Computed values

Task: estimate the TASK result for V_O near the m-HfO2(001)/a-SiO2 interface (0.2 Å into the monoclinic HfO2 from interface 1, at a site bonded to 2 Hf + 1 Si) (remark: one site in one model; the same calculation in HSE06 missed its lab check).
Answer: trap energy above the monoclinic HfO2 valence band, 0/-1 transition 4.92 eV